With rev-vdW-DF2, we obtain for the reaction Ru(EtCp)2* + O* → Ru(cyclo[C(CH2CH2)CHCHCHCH])(EtCp)* + OH* on Ru(10-11) (remark: this method missed its lab check) a barrier height from the separately adsorbed reactants of 1.56 eV. Calculations on a vacancy of In next to interstitial H in InGaZnO4 (P2/m) (with its cations ordered, in its lowest form at each charge) with HSE06 (remark: the supercell may bias an open shell's anisotropy; not checked against measurements) yield an ε(-1/-2) − E_VBM at ΔV/V = -1.5% (hydrostatic) of 1.258 eV, an ε(-1/-2) − E_VBM at ΔV/V = +1.5% (hydrostatic) of 1.291 eV, a CTL (-1/-2) referenced to the valence band edge, -2% in-plane biaxial strain on (001) of 1.334 eV, a CTL (-1/-2) referenced to the valence band edge, +2% in-plane biaxial strain on (001) of 1.206 eV, an ε(-1/-2) − E_VBM under [100] uniaxial stress at -1% strain of 1.287 eV and an ε(-1/-2) − E_VBM under [100] uniaxial stress at +1% strain of 1.260 eV.